Simulation summary

We ran r2SCAN on an O atom (bonded to 4 In; 3.81 Å from the defect) at an O vacancy holding one H (charge +1; as H on metal; the missing O was bonded to 1 In, 1 Ga and 1 Zn; nearest metals Ga at 1.9 Å, Zn at 2.2 Å, Zn at 2.7 Å, In at 3.0 Å and Ga at 3.7 Å) in non-crystalline In–Ga–Zn oxide with [In]:[Ga]:[Zn] = 2:1:2 (remark: not checked against measurements; a learned potential made the glass; without the cell's charged background, about 0.2 eV higher per unit of positive charge; with the core hole its sign may differ) and found that its initial-state O 1s binding-energy shift (relative to its element's mean in the defect-free film) is -0.08 eV and its initial-state O 1s binding-energy shift (relative to the same atom without the defect) is -0.03 eV.
We ran r2SCAN on an O atom (bonded to 1 In, 1 Ga and 2 Zn; 3.21 Å from the defect) at an O vacancy holding one H (charge +1; as H on metal; the missing O was bonded to 2 In and 2 Zn; nearest metals Zn at 1.9 Å, Zn at 2.0 Å, In at 2.2 Å, In at 2.4 Å and Ga at 3.3 Å) in amorphous In-Ga-Zn oxide (In:Ga:Zn = 5:1:3) (remark: not checked against measurements; a learned potential made the glass; without the cell's charged background, about 0.2 eV higher per unit of positive charge; with the core hole its sign may differ) and found that its initial-state O 1s binding-energy shift (relative to its element's mean in the defect-free film) is 0.25 eV and its initial-state O 1s binding-energy shift (relative to the same atom without the defect) is 0.09 eV.
We ran r2SCAN on an O atom (bonded to 1 Ga and 3 Zn; 2.88 Å from the defect) at an O vacancy (charge +2; the missing O was bonded to 1 Ga and 3 Zn; nearest metals Zn at 2.3 Å, Zn at 2.5 Å, Zn at 2.6 Å, Ga at 2.8 Å and Zn at 3.2 Å) in amorphous In-Ga-Zn oxide (In:Ga:Zn = 1:3:6) (remark: not checked against measurements; a learned potential made the glass; includes a lasting rearrangement of the glass; without the cell's charged background, about 0.2 eV higher per unit of positive charge; with the core hole its sign may differ) and found that its initial-state O 1s binding-energy shift (relative to its element's mean in the defect-free film) is 0.12 eV and its initial-state O 1s binding-energy shift (relative to the same atom without the defect) is -0.05 eV.
We ran r2SCAN on an O atom (bonded to 2 In and 2 Zn; to 1 In and 2 Zn without the defect; 2.65 Å from the defect) at interstitial H (charge -1; as H on metal; nearest metals Zn at 1.7 Å, In at 1.9 Å, In at 2.3 Å, In at 3.1 Å and In at 3.4 Å) in amorphous In-Zn oxide (In:Zn = 5:1) (remark: not checked against measurements; a learned potential made the glass; usually not the lowest form at this charge; without the cell's charged background, about 0.2 eV higher per unit of positive charge; with the core hole its sign may differ) and found that its initial-state O 1s binding-energy shift (relative to its element's mean in the defect-free film) is -0.30 eV and its initial-state O 1s binding-energy shift (relative to the same atom without the defect) is 0.00 eV.
When an O atom (bonded to 3 In; 2.69 Å from the defect) at interstitial H (charge -1; as H on metal; nearest metals In at 1.7 Å, In at 2.0 Å, In at 3.0 Å, In at 3.3 Å and In at 3.4 Å) in amorphous InGaO_x (In/Ga = 3/1) is calculated with r2SCAN (remark: not checked against measurements; a learned potential made the glass; usually not the lowest form at this charge; without the cell's charged background, about 0.2 eV higher per unit of positive charge; with the core hole its sign may differ), the initial-state O 1s binding-energy shift (relative to its element's mean in the defect-free film) is -0.42 eV and the initial-state O 1s binding-energy shift (relative to the same atom without the defect) is -0.36 eV.
When an O atom (neighbours Ga at 1.89 Å (which has 4 O), Zn at 1.91 Å (3 O), Zn at 2.09 Å (4 O), In at 2.33 Å (4 O); 3.5 Å from the defect) at an O vacancy holding one H (charge -1; as H on metal; the missing O was bonded to 3 In; nearest metals In at 1.7 Å, In at 1.8 Å, In at 2.2 Å, Zn at 3.1 Å and In at 3.2 Å) in amorphous InGaZnO4 is calculated with r2SCAN (remark: not checked against measurements; a learned potential made the glass; it may ionize in a larger cell; metals trap two of the electrons, and in HSE06 such forms are almost never as stable as charge +1; without the cell's charged background, about 0.2 eV higher per unit of positive charge; with the core hole its sign may differ), the initial-state O 1s binding-energy shift (relative to its element's mean in the defect-free film) is 0.49 eV and the initial-state O 1s binding-energy shift (relative to the same atom without the defect) is -0.41 eV.
When an O atom (bonded to 1 Ga and 3 Zn; to 1 Ga and 2 Zn without the defect; 2.61 Å from the defect) at an O vacancy holding one H (charge -1; as H on metal; the missing O was bonded to 4 Zn; nearest metals Zn at 1.7 Å, Zn at 2.0 Å, Zn at 2.3 Å, Zn at 2.7 Å and Zn at 3.3 Å) in amorphous GaZnO_x (Ga/Zn = 1/2) is calculated with r2SCAN (remark: not checked against measurements; a learned potential made the glass; it may ionize in a larger cell; metals trap two of the electrons, and in HSE06 such forms are almost never as stable as charge +1; includes a lasting rearrangement of the glass; without the cell's charged background, about 0.2 eV higher per unit of positive charge; with the core hole its sign may differ), the initial-state O 1s binding-energy shift (relative to its element's mean in the defect-free film) is 0.23 eV and the initial-state O 1s binding-energy shift (relative to the same atom without the defect) is 0.53 eV.
We ran r2SCAN on an O atom (neighbours Zn at 1.91 Å (which has 3 O), In at 2.09 Å (5 O), In at 2.10 Å (6 O); 3.07 Å from the defect) at an O vacancy with one H 3.0 Å away (charge -1; as H on metal; the missing O was bonded to 2 Ga and 1 Zn; the metals nearest to the vacant site are Zn at 1.8 Å, In at 2.0 Å, In at 2.5 Å, Ga at 3.3 Å and Ga at 3.5 Å) in non-crystalline In–Ga–Zn oxide with [In]:[Ga]:[Zn] = 2:3:1 (remark: not checked against measurements; a learned potential made the glass; metals trap two of the electrons, and in HSE06 such forms are almost never as stable as charge +1; includes a lasting rearrangement of the glass; without the cell's charged background, about 0.2 eV higher per unit of positive charge; with the core hole its sign may differ) and found that its initial-state O 1s binding-energy shift (relative to its element's mean in the defect-free film) is -0.79 eV and its initial-state O 1s binding-energy shift (relative to the same atom without the defect) is -0.51 eV.
When an O atom (bonded to 1 Ga and 2 Zn; to 2 Ga and 2 Zn without the defect; 2.59 Å from the defect) at an O vacancy with one H 3.9 Å away (charge -1; as H on metal; the missing O was bonded to 2 Ga and 2 Zn; the metals nearest to the vacant site are Ga at 1.4 Å, Ga at 1.7 Å, Ga at 2.1 Å, Ga at 3.0 Å and Ga at 3.6 Å) in amorphous GaZnO_x (Ga/Zn = 5/1) is calculated with r2SCAN (remark: not checked against measurements; a learned potential made the glass; metals trap two of the electrons; without the cell's charged background, about 0.2 eV higher per unit of positive charge; with the core hole its sign may differ), the initial-state O 1s binding-energy shift (relative to its element's mean in the defect-free film) is -0.97 eV and the initial-state O 1s binding-energy shift (relative to the same atom without the defect) is -0.44 eV.
We ran r2SCAN on an O atom (neighbours Ga at 1.82 Å (which has 3 O), Ga at 1.89 Å (5 O), In at 2.10 Å (6 O); 2.7 Å from the defect) at an O vacancy (charge 0; the missing O was bonded to 3 Ga; nearest metals Ga at 1.4 Å, Ga at 1.6 Å, Ga at 2.3 Å, In at 3.2 Å and In at 3.7 Å) in amorphous InGaO_x (In/Ga = 1/2) (remark: not checked against measurements; a learned potential made the glass; includes a lasting rearrangement of the glass; with the core hole its sign may differ) and found that its initial-state O 1s binding-energy shift (relative to its element's mean in the defect-free film) is -0.80 eV and its initial-state O 1s binding-energy shift (relative to the same atom without the defect) is -0.76 eV.
We ran r2SCAN on an O atom (bonded to 3 In and 1 Zn; 3.07 Å from the defect) at interstitial H (charge -1; as H on metal; nearest metals Zn at 1.7 Å, In at 1.9 Å, In at 3.1 Å, Zn at 3.2 Å and In at 3.2 Å) in non-crystalline In–Ga–Zn oxide with [In]:[Ga]:[Zn] = 4:1:1 (remark: not checked against measurements; a learned potential made the glass; usually not the lowest form at this charge; without the cell's charged background, about 0.2 eV higher per unit of positive charge; with the core hole its sign may differ) and found that its initial-state O 1s binding-energy shift (relative to its element's mean in the defect-free film) is 0.31 eV and its initial-state O 1s binding-energy shift (relative to the same atom without the defect) is 0.02 eV.
When an O atom (bonded to 2 In and 1 Zn; to 2 In and 2 Zn without the defect; 2.85 Å from the defect) at interstitial H (charge -1; as H on metal; nearest metals Zn at 1.6 Å, In at 1.9 Å, Zn at 2.4 Å, Zn at 3.1 Å and Zn at 3.4 Å) in amorphous InZnO_x (In/Zn = 1/3) is calculated with r2SCAN (remark: not checked against measurements; a learned potential made the glass; usually not the lowest form at this charge; without the cell's charged background, about 0.2 eV higher per unit of positive charge; with the core hole its sign may differ), the initial-state O 1s binding-energy shift (relative to its element's mean in the defect-free film) is -0.21 eV and the initial-state O 1s binding-energy shift (relative to the same atom without the defect) is 0.01 eV.
We ran r2SCAN on an O atom (bonded to 4 In; 3.34 Å from the defect) at an O vacancy (charge 0; the missing O was bonded to 3 In; nearest metals In at 1.6 Å, In at 1.9 Å, In at 2.3 Å, In at 3.3 Å and In at 3.5 Å) in amorphous In-Ga oxide (In:Ga = 2:1) (remark: not checked against measurements; a learned potential made the glass; with the core hole its sign may differ) and found that its initial-state O 1s binding-energy shift (relative to its element's mean in the defect-free film) is -0.06 eV and its initial-state O 1s binding-energy shift (relative to the same atom without the defect) is 0.04 eV.
We ran r2SCAN on an O atom (bonded to 2 Ga and 1 Zn; 3.74 Å from the defect) at an O vacancy with one H 3.7 Å away (charge +1; as H on metal; the missing O was bonded to 3 In and 2 Zn; the metals nearest to the vacant site are Zn at 2.2 Å, In at 2.2 Å, In at 2.3 Å, In at 2.5 Å and Zn at 2.5 Å) in non-crystalline In–Ga–Zn oxide with [In]:[Ga]:[Zn] = 2:1:3 (remark: not checked against measurements; a learned potential made the glass; without the cell's charged background, about 0.2 eV higher per unit of positive charge; with the core hole its sign may differ) and found that its initial-state O 1s binding-energy shift (relative to its element's mean in the defect-free film) is -0.04 eV and its initial-state O 1s binding-energy shift (relative to the same atom without the defect) is 0.09 eV.
When an O atom (bonded to 1 In and 3 Zn; 3.67 Å from the defect) at an O vacancy holding one H (charge +1; as H on metal; the missing O was bonded to 1 In and 3 Zn; nearest metals Zn at 1.9 Å, Zn at 1.9 Å, In at 2.4 Å, Zn at 2.8 Å and In at 3.0 Å) in amorphous InZnO_x (In/Zn = 1/2) is calculated with r2SCAN (remark: not checked against measurements; a learned potential made the glass; includes a lasting rearrangement of the glass; without the cell's charged background, about 0.2 eV higher per unit of positive charge; with the core hole its sign may differ), the initial-state O 1s binding-energy shift (relative to its element's mean in the defect-free film) is -0.12 eV and the initial-state O 1s binding-energy shift (relative to the same atom without the defect) is -0.14 eV.
When an O atom (bonded to 2 Ga and 1 Zn; 3.09 Å from the defect) at an O vacancy (charge 0; the missing O was bonded to 3 Ga; nearest metals Ga at 1.5 Å, Ga at 1.9 Å, Ga at 2.1 Å, Zn at 3.2 Å and Zn at 3.6 Å) in amorphous Ga-Zn oxide (Ga:Zn = 1:1) is calculated with r2SCAN (remark: not checked against measurements; a learned potential made the glass; includes a lasting rearrangement of the glass; with the core hole its sign may differ), the initial-state O 1s binding-energy shift (relative to its element's mean in the defect-free film) is -0.44 eV and the initial-state O 1s binding-energy shift (relative to the same atom without the defect) is -0.22 eV.